First-principles data

Q: What does PBE0-D3(BJ)//ωB97X-D3(BJ) give for the gas-phase dissociative electron attachment e⁻ + Rh(EtCp)2 → Rh(EtCp) + EtCp⁻ (remark: not checked against measurements)?
A: The thermochemical threshold at 0 K is 2.17 eV.

Task: estimate the hybrid DFT (HSE06) result for a selenium-on-oxygen substitution (Se_O) in monoclinic hafnium oxide (on the O site with 3 Hf neighbours at a mean 2.08 Å, net spin 0 μB at charge +6 and 1 μB at charge +5, in a metastable form at charge +5) (remark: it has rearranged away from the named sites; one charge is never the lowest (negative U); an unsure charge correction; such values missed their lab check).
Answer: photoluminescence linewidth at 0 K for recombination of a conduction-band electron with the defect in charge state +6 0.48 eV

Task: estimate the scalar-relativistic ωB97M-V result for a pair of neutral Ca and Cd atoms in vacuum (lowest electronic state found, relative to the separate atoms) (remark: not checked against measurements).
Answer: interatomic potential at 0.25 Å 9947.2 eV, interatomic potential at 0.3 Å 6606.4 eV, interatomic potential at 0.35 Å 4447.6 eV, interatomic potential at 0.4 Å 3119.7 eV, interatomic potential at 0.45 Å 2261.0 eV and interatomic potential at 0.5 Å 1682.4 eV

Q: What does DFT (PBEsol) give for Ga-substituted SrTiO₃ perovskite (2 Ga replacing Ti, 1 O vacancy, 4-f.u. cell) (lowest arrangement found, stress-free, space group Amm2, pseudocubic axes a ≤ b ≤ c) (remark: not checked against measurements; omits the quantum motion that keeps real SrTiO3 non-polar; includes local shifts around the defects)?
A: The avg. Ti polar shift ∥ a is 0.000 Å, the mean polar displacement Δ_Ti along b is 0.000 Å and the mean polar off-centring of titanium along the c axis is 0.069 Å.

Q: What does r2SCAN-D4/SMD//B3LYP-D4 give for the aqueous cleavage of the Sn-O bond of Sn(OH)3-OIn(OH)2(H2O) (a cluster model of an oxide of In, Ga, Zn or Sn, such as IGZO or ITO) by HF with H3O⁺ (3 further explicit waters, etchant at 1 mol/L, its parts already together, a path on which the metal first binds the new group) (remark: this method missed its lab check; the change with temperature is unreliable; the metal has fewer neighbors than in many solids, so may react far more easily than its film; the metal may hold too few waters; ωB97M-V's barriers on metals are below measured ones; forms with a further bridge, which can be much lower, were left out)?
A: The per-bond log10 TST rate (rate in s⁻¹) for 1 M preassociated etchant at T = 80 °C is 4.3.

Task: estimate the r2SCAN with HSE06 band edges result for a substitutional gold impurity (Au_Si) in diamond cubic silicon (remark: spin-orbit coupling matters here, and is left out; less sure for a partly filled d or f shell).
Answer: ε(0/+1) − Ev 0.41 eV, Ec − ε(0/+1) 0.73 eV, ε(−1/0) − Ev 0.82 eV and Ec − ε(−1/0) 0.32 eV
As measured, Si (Fd-3m) has a defect level above the valence band of 0.35 eV (for Au, deep donor), a defect level below the conduction band of 0.76 eV (for Au, donor level), a defect level above the valence band of 0.57 eV (for Au, acceptor (0/-)) and a defect level below the conduction band of 0.54 eV (for Au, deep acceptor).

Task: estimate the ωB97M-V//ωB97X-D3(BJ) result for gaseous SiH(CO) (name: carbonylhydridosilicon) (remark: not checked against measurements).
Answer: adiabatic EA 1.43 eV

Q: What does CCSD(T)//ωB97X-D3(BJ) give for electron-impact ion-pair formation from gas-phase Al(SiH₃)Cl yielding AlCl⁺ and SiH₃⁻ (remark: not checked against measurements)?
A: The thermochemical threshold at 0 K is 8.85 eV.

Q: What does DD-PBE0 give for an interstitial N2 molecule in amorphous In-Ga oxide (In:Ga = 1:1) (mean over sites beside voids, Fermi level at the conduction band minimum, against N2 gas) (remark: a learned potential made the glass; not checked against measurements; without dispersion)?
A: The formation energy in charge state 0 is 1.47 eV.

Q: What does scalar-relativistic r2SCAN give for a pair of neutral Ni and Zr atoms in vacuum (lowest electronic state found, classical scattering by the repulsive part of the potential, by centre-of-mass energy) (remark: not checked against measurements)?
A: The diffusion cross-section Q⁽¹⁾ at E = 100 eV is 3.65 Å², the diffusion cross-section Q⁽¹⁾ at E = 300 eV is 2.36 Å², the diffusion cross-section Q⁽¹⁾ at E = 1000 eV is 1.36 Å² and the diffusion cross-section Q⁽¹⁾ at E = 3000 eV is 0.722 Å².

Q: What does ωB97M-V/C-PCM//B3LYP-D4 give for hydrolytic cleavage of the silicon–carbon bond of the low-k organosilicate model compound Si(OSiH₃)(OH)₂-CH₃ by H₃O⁺ in aqueous acid (3 further explicit waters, etchant at 1 mol/L, dissociative path) (remark: this method missed its lab check; the change with temperature is unreliable; probably too high, as the hydronium must stay beside the bond)?
A: The log10 of the per-bond transition state theory rate in s⁻¹ at 80 °C in 1 M etchant is -14.5 and the log10 of the per-bond transition state theory rate in s⁻¹ at 160 °C in 1 M etchant is -11.3.

Q: What does rev-vdW-DF2 give for the band of the Si-O stretch of OH bonded to Si (mixed with the bend of OH bonded to Si; motion of the slab's own bonds; the higher in wavenumber of 2 such; one mode per cell) at the reacting site after the step O-H* + O-HfCl3* → (O)2HfCl2* + HCl (earlier: HfCl4 binds at O-H and loses Cl as HCl) on amorphous SiO₂ with a surface OH density of 4.1 nm⁻² (1.5 nm² cell) (remark: one small patch, and a learned potential made the glass; the product may have lower forms)?
A: The avg. bond length (stretching bonds) is 1.617 Å.

Q: What does DFT (r2SCAN) give for an extra Al atom in silicon-rich hydrogenated amorphous silicon nitride (SiN:H) with 13% H (charge +1, mean over cells) (remark: not checked against measurements; the glass is a bond-switching model)?
A: The migration energy barrier to a distance of 10 Å, referenced to the lowest site is 3.45 eV.

Task: estimate the DFT (r2SCAN) result for Y-doped polar orthorhombic Hf₀.₅Zr₀.₅O₂ (Pca2₁) with Y on 18.8% of cation sites and charge-compensating vacancies on 4.69% of O sites (stress-free, one quasi-random Hf13Zr13Y6O61 cell) (remark: the polar phase is strongly distorted; a more distorted form of the stress-free polar phase is lower).
Answer: cell parameter a 5.257 Å, b-axis length 5.133 Å and c lattice parameter 5.141 Å

Task: estimate the CCSD(T)//ωB97X-D3(BJ) result for the gas-phase EI fragmentation pathway SiCl(NCO) + e⁻ → [SiCl]⁺ + NCO + 2e⁻ (remark: not checked against measurements).
Answer: thermochemical threshold at 0 K 12.02 eV

Q: What does transition-state theory on HSE06-D3(BJ)//r2SCAN+rVV10 give for the reaction Mo(CO)6 → MoC6O6(NH2)* (in which the surface's Si-N bond parts, with what it took from the surface in brackets) at a full inhibitor layer of 2,2,6,6-tetramethyl-3,5-heptanedione (enol) (bound by Hthd + NH2* → C11H19O2* + NH3; 1.7 per nm²) on a-Si₃N₄ with an areal density of 4.3 per nm² for NH₂ and 4.3 per nm² for NH (1.16 nm² cell, gas at 10 Pa) (remark: not checked against measurements; from a constrained structure, not a true saddle; its edge-sharing tetrahedra may be unusually reactive; one patch of a glass that a learned potential made; the slab has a lower form; with estimated vibrations)?
A: The common logarithm of the forward reaction rate coefficient (per second, from the adsorbed state) at 250 °C is -32.6.

Q: What does DFT (PBEsol) give for Rh(111)-supported Rh3 cluster (lowest flat-lying form)?
A: The smallest Rh-Rh separation within the cluster is 2.54 Å, the d_min(Rh_surf) is 2.53 Å, the Bader charge transfer from the cluster to the support (positive when the cluster loses electrons) is 0.05 e, the net spin magnetization of the cluster by Hirshfeld partitioning is 1.5 Bohr magnetons and the adhesion energy of the cluster to the support, without cluster relaxation energy (positive = attractive) is 9.21 eV.

Task: estimate the ωB97M-V//ωB97X-D3(BJ) result for anion dissociation (POBr₃⁻ → PBr₃ + O⁻, gas phase) (remark: not checked against measurements).
Answer: D(0 K) 5.81 eV

Task: estimate the HSE06 on r2SCAN geometries result for an O atom (bonded to 3 In; 3.75 Å from the defect) at interstitial H (charge -1; as a hydroxyl; nearest metals Ga at 2.4 Å, In at 2.8 Å, In at 3.0 Å, In at 3.1 Å and In at 3.1 Å) in amorphous In-Ga-Zn oxide (In:Ga:Zn = 10:1:1) (remark: such values missed their lab check; a learned potential made the glass; metals trap two of the electrons, and in HSE06 such forms are almost never as stable as charge +1; includes a lasting rearrangement of the glass).
Answer: ¹⁷O quadrupole coupling C_Q (eQV_zz/h) 5.46 MHz

Q: What does hybrid DFT (HSE06) give for a phosphorus-on-oxygen substitution (P_O) in zincite (zinc oxide) (charge 0, spin 1/2, about C1 symmetry, nucleus: O with 4 Zn at 1.96 to 1.98 Å, 3.29 Å from the atom with the most spin)?
A: The ¹⁷O A_iso is -9.67 MHz, the oxygen-17 anisotropic hyperfine constant b, defined by A∥ = a + 2b is -4.42 MHz, the nuclear quadrupole coupling constant of ¹⁷O is -0.80 MHz, the asymmetry of the EFG tensor is 0.60, the integrated spin magnetization in the atom's Voronoi volume is 0.026 electrons and the spin-up minus spin-down s occupation in the atom's PAW sphere is 0.001 electrons.

Task: estimate the PBEsol ΔSCF on HSE06 geometries result for an O atom (bonded to 1 Si at 1.59 Å and 1 Hf at 1.99 Å with an angle of 130°; bonded to the added Hf; 1.9 Å into the amorphous SiO2 from the interface) at interstitial Hf (charge +4; 1.4 Å into the amorphous SiO2 from the interface) in a stack of monoclinic HfO₂(001)/amorphous SiO₂ stack (remark: atoms' shifts narrowly missed their lab check; one small model of the interface; includes a wider rearrangement of the stack; atoms move off their sites).
Answer: EB(O 1s, with defect) − EB(O 1s, same atom without defect) 0.29 eV, initial-state contribution to the O 1s core-level shift relative to the same atom without the defect 0.90 eV and O 1s chemical shift due to final-state effects, relative to the same atom in the defect-free system -0.61 eV

Q: What does B3LYP-D4/C-PCM give for the fourth intermediate in the aqueous cleavage of the Si-N bond of Si(NH2)2(OH)-NHSiH3 (a cluster model of silicon nitride) by water (helped by acetic acid) (3 further explicit waters, etchant at 1 mol/L, associative path; at this point: adduct)?
A: The Si–N_LG distance (LG: leaving group) is 1.770 Å.

Q: What does r2SCAN+rVV10 give for a free-standing (110) film of 8 cation layers cut from polar orthorhombic (Pca21) ZrO2 (polar axis c, in-plane lattice relaxed, with areas as cut, bare) (remark: not checked against measurements; the k-mesh can miss a band edge)?
A: The EA (bulk band edge, mean of both faces) is 1.79 eV.

Q: What does HSE06 + Boltzmann transport with a constant mean free path give for HfNi₄P₂ [P4₂/mnm] (r2SCAN structure) (remark: the same calculation in r2SCAN missed its lab check)?
A: The ordinary low-field Hall coefficient RH for B ∥ a at 295 K (negative for electrons) is 0.756 ×10⁻¹⁰ m³/C, the low-field ordinary Hall coeff. (295 K, B ∥ c, n-type negative) is 2.21 ×10⁻¹⁰ m³/C and the orientationally averaged weak-field ordinary Hall coefficient at 295 K is 1.24 ×10⁻¹⁰ m³/C.